Simulation summary

| crystal | case | theory | computed smallest direct gap [eV] |
|---|---|---|---|
| defect stannite zinc thiogallate(101) surface | 18.6 Å thick layer | HSE06+D4 | 3.032 |